First-principles data

Task: estimate the r2SCAN+SOC result for a (100) slab of monoclinic V3PtN (C2/m, #12) (13.2 Å thick film) (remark: doubtful: it includes the strain energy of another functional's geometry).
Answer: surface formation energy 2.67 J m⁻²

Q: What does r2SCAN+SOC give for a (110) slab of tetragonal TaCu2Zn3 (P4/mmm, #123) (4.0 Å thick film) (remark: doubtful: it includes the strain energy of another functional's geometry)?
A: The surface formation energy is 1.63 J m⁻².

Task: estimate the r2SCAN+SOC result for Au3InSb2 (I4/mmm) (remark: doubtful: it includes the strain energy of another functional's geometry).
Answer: E_form -0.09 eV/atom

Task: estimate the DFT-r2SCAN result for I substituting for S (site 3 of 6) in HfTaSnS6 (P3m1) (1 in 24) (remark: doubtful: it includes the strain energy of another functional's geometry).
Answer: ΔE_sub 1.02 eV

Q: What does DFT-HSE06 give for Pd substituting for Cu in Cu2O3 (Fdd2) (1 in 12) (remark: doubtful: it relaxed to a cell whose proportions differ from the given one's by over 8%)?
A: The computed max. energy gap near EF is 0.636 eV and the computed highest occupied to lowest unoccupied eigenvalue gap is 0.000 eV.

Q: What does BEEF-vdW give for the (110) surface of Fe3PtPd2 (Pmmm) (8.7 Å film)?
A: The total magnetic moment per atom is 1.67 μB per atom.

Task: estimate the HSE12 result for a (100) slab of tetragonal Zr4RhGa (I422, #97) (13.3 Å thick film).
Answer: computed band gap 0.00 eV

Task: estimate the DFT-PBEsol result for orthorhombic TaNbWMo (Cmmm, #65).
Answer: N(E) within ~0.4 eV of EF 0.690 states/eV per atom

Q: What does DFT-HSE06 give for a (010) slab of monoclinic RbBr2Cl (Cm, #8) (10.2 Å thick film)?
A: The computed band gap is 3.12 eV.

Task: estimate the r2SCAN-L result for Ca5Sc3 (Cmmm) (remark: doubtful: it includes the strain energy of another functional's geometry).
Answer: E_form 0.26 eV/atom

Q: What does DFT-PBEsol give for a neutral vacancy on the Zn sublattice in tetragonal TaPd6Zn (P4/mmm, #123) (32 atoms per supercell, pure elements as reference)?
A: The formation enthalpy is 2.83 eV.

Q: What does DFT-PBEsol give for Re substituting for Mn in MnAu3Al2 (C2/m) (1 in 6) (remark: not the ground state)?
A: The N(E) within ~0.4 eV of EF is 0.377 states/eV per atom, the DOS spin polarization near EF is -7.79 %, the total spin moment ms of the cell is 19.85 Bohr magnetons and the maximum atom-resolved spin moment is 3.835 Bohr magnetons.

Q: What does DFT-PBEsol give for a (110) slab of tetragonal ordered Mg0.8Zn0.2Ag (P4/mmm, #123) (9.2 Å thick film)?
A: The surface formation energy is 0.98 J m⁻².

Task: estimate the HISS result for orthorhombic In4AlP4Sb (Imm2, #44).
Answer: computed max. energy gap near EF 1.277 eV and computed highest occupied to lowest unoccupied eigenvalue gap 1.277 eV

Task: estimate the r2SCAN+D3(BJ)-ATM result for F substituting for O in LaCuO3 (R-3c) (1 in 24) (remark: doubtful).
Answer: ΔE_sub -1.76 eV

Q: What does PET-OMat-S (machine-learned potential) give for tetragonal Zr4Ta4Rh (I4/mmm, #139)?
A: The volume is 19.4 Å³ per atom.